| Crystal | Space group | Case | Method | Remark | Result |
|---|---|---|---|---|---|
| CsIOF4 | Pnma | - | r2SCAN+rVV10 | - | crystallographic density D_x 4.31 g/cc; formation energy ΔE_cp relative to the most competing phases -53 meV per atom; atomization energy per atom 3.18 eV/atom |
| SmRh | #221 | - | r²SCAN | - | electrical resistivity at 300 K 14.7 μΩ·cm |
| CaIn₂P₂ | #194 | - | perturbation theory (r2SCAN) | - | ε_∞ (AMSET input) 10.1 |
| HgIn₂Se₄ (mercury indium selenide) | #82 | - | r2SCAN+rVV10 | - | formation energy per atom -0.58 eV/atom |
| Hg₂GeSiP₄ | #82 | - | Boltzmann equation in r2SCAN | - | off-diagonal share of the lattice thermal conductivity at room temperature from r2SCAN Boltzmann transport 2.31 %; ratio of largest to smallest principal lattice thermal conductivity at room temperature from the phonon Boltzmann equation at the r²SCAN level 1.14; lattice contribution to the thermal conductivity along the least conducting axis at room temperature, calculated by solving the BTE with the r²SCAN functional 2.31 W/m-K; mean phonon Γ/ω at room temperature (r2SCAN BTE) 1.23 %; Tr(κ_L)/3 at room temperature from DFT (r2SCAN) and the Boltzmann transport equation 2.53 W/m-K |
| PbIn₂O₅ | #63 | - | MPB, on r2SCAN with the gap of HSE06 | - | minimum wavelength for anomalous GVD in a waveguide 1029 nm |
| Ta₅B₆ | #65 | (101)-oriented surface | r²SCAN | - | work function φ 4.29 eV |
| BaMg₅Sb₄ | #164 | - | r2SCAN+rVV10 | - | net spin moment 0.00 μ_B/atom |
| SnSi₂O₆ | #15 | - | r²SCAN | - | crystallographic density D_x 3.99 g/cc; formation energy ΔE_cp relative to the most competing phases 81 meV per atom; atomization energy per atom 5.85 eV/atom |
| RbCuZrTe₃ | #11 | - | Boltzmann equation in the hybrid HSE06 | - | relative coherence contribution to the lattice thermal conductivity at room temperature (BTE, HSE06) 16.47 %; ratio of maximum to minimum directional lattice thermal conductivity at room temperature from the Boltzmann transport equation with HSE06 4.12; lattice thermal conductivity along the least conductive direction at room temperature (BTE, HSE06) 0.34 W/m-K; average phonon linewidth-to-frequency ratio at room temperature from the Boltzmann transport equation with HSE06 3.93 %; average lattice thermal conductivity at room temperature (HSE06) 0.80 W/m-K |
| PtCrSbO₆ | #102 | - | r2SCAN+U with independent particles and r2SCAN+U's gap, where absorption reaches 1 per μm | 0.56 eV above the gap | optical absorption edge taken at α = 1 μm⁻¹ 2.09 eV |
| SrHfGeO₅ | #15 | - | r2SCAN+rVV10 | - | shear modulus G 40 GPa; Young modulus 108 GPa |
| Zr₄CN | #74 | - | r²SCAN | - | crystallographic density D_x 6.42 g/cc; formation energy ΔE_cp relative to the most competing phases 41 meV per atom; atomization energy per atom 6.88 eV/atom; density of states at the Fermi level 0.41 per eV per atom |
| CuAl₂AsSe₂ | #119 | - | r2SCAN+rVV10 | - | cell volume per atom 21.8 A^3/atom |
| Tl₃NbO₄ | #44 | - | r2SCANh | - | net spin moment 0.00 μ_B/atom |
| Ba₂YBiO₆ | #148 | - | r²SCAN | - | static relative permittivity 23.6 |